DFT results

Formula	Symmetry	Case	Method	Remark	Result
P4S7	P21/c	-	r2SCAN+rVV10	-	modulus of rigidity 6 GPa; tensile modulus 16 GPa
osmium germanide (OsGe)	P213, #198	(201)-oriented surface	r²SCAN	perhaps lowered by a distortion	surface energy σ 1.86 J m-2
TaMo2O6	P42/mnm	-	r²SCAN	-	cell volume per atom 11.5 Å³ per atom
Rb2Zn2HfS5	Cmcm	-	HSE06	-	theoretical Eg 1.78 eV
τ-Co23B6	-	-	r²SCAN	-	total magnetic moment per atom 1.19 Bohr magnetons per atom
CsBa6ScRu4O18	P3m1	-	r2SCAN+rVV10	-	cell volume per atom 15.2 Å³ per atom
Zr20PbBiSb12N2	P31m, #157	-	r²SCAN	-	cell volume per atom 21.6 Å³ per atom
Li5Ga4Al11O10N10	Pmc21, #26	-	HSE06	-	theoretical Eg 3.95 eV